MoGeSi (I4mm, #107), (110) facet, t_film = 9.3 Å by PBEsol (remark: doubtful: it includes the strain energy of another functional's geometry) → surface energy σ 2.16 J/m2
ZnAuGe2 (Pmn21), (100) surface, 8.0 Å film by PBEsol (remark: doubtful: it includes the strain energy of another functional's geometry) → surface energy σ 0.51 J/m2
VO2(R), (100) facet, t_film = 11.5 Å by r2SCAN (remark: doubtful: it includes the strain energy of another functional's geometry) → surface energy σ 0.66 J/m2
SrAlGeH (P3m1, #156), (11-20) facet, t_film = 6.4 Å by PET-OMAD-S (machine-learned potential) → surface energy σ 0.97 J/m2
Nb, (110) facet, t_film = 9.4 Å by PBE → surface energy σ 2.07 J/m2 [measured: Nb (Im-3m): mean surface energy 2.1 J/m² (high temperature, near melting point)]
Mg2PCl (P3m1), (11-20) surface, 11.9 Å film by PBE → surface energy σ 0.57 J/m2
SnSiO4 (Pc, #7), (010) facet, t_film = 5.3 Å by LAK (remark: doubtful: it includes the strain energy of another functional's geometry) → surface energy σ 0.79 J/m2
intermetallic W3Mo2 (Fmmm, #69), (010) facet, t_film = 6.7 Å by SevenNet-l3i5 (machine-learned potential) → surface energy σ 2.83 J/m2